formula	case	functional	remark	ETS(covered) − ETS(clean), both relative to the gas phase [eV]
the reaction NH3* → NH2* + H* on Ru(0001) precovered with 1.9 acac per nm²	1.59 nm² cell, acac: acetylacetonate	optB88-vdW//rev-vdW-DF2	the same calculation in rev-vdW-DF2 missed its lab check on clean surfaces' barriers; the barrier may be too high, as the path starts above the reactants' lowest state; the clean surface's cell may differ in width	0.08
the reaction Si3H8* → SiH3SiHSiH3* + H* on Si-terminated C54-TiSi2(111) precovered with 10.3 Cl per nm²	1.36 nm² cell	r2SCAN+rVV10//rev-vdW-DF2	the same calculation in rev-vdW-DF2 missed its lab check on clean surfaces' barriers; the layer has a lower arrangement that the search missed; the surface itself rearranges; counts from the reactant's rearranged layer; the top may be too high, as its layer is in a higher form than the reactant's; may include a further rebuilding of the surface; the clean surface was searched harder than the layer; it binds differently on the clean surface; the clean surface's value is doubtful	2.65
reaction Al(acac)* → Al* + acac* on Al-terminated θ-CuAl2(001) precovered with 10.9 O per nm²	1.46 nm² cell, acac: acetylacetonate	optB88-vdW//rev-vdW-DF2	the same calculation in rev-vdW-DF2 missed its lab check on clean surfaces' barriers; the layer has a lower arrangement that the search missed; the saddle has no imaginary mode on a rigid slab; the surface itself rearranges; counts from the reactant's rearranged layer; the top may be too high, as its layer is in a higher form than the reactant's; may include a further rebuilding of the surface; the barrier may be too low, as DFT didn't follow the whole path	0.94
MoOCl4* dissociation to MoOCl3* + Cl* on O/Mo(110) with 5.3 O atoms/nm²	1.12 nm² surface supercell	optB88-vdW//rev-vdW-DF2	the same calculation in rev-vdW-DF2 missed its lab check on clean surfaces' barriers; the layer rearranges into a higher form than its reference, and a lower one may exist; the clean surface's value is doubtful	1.17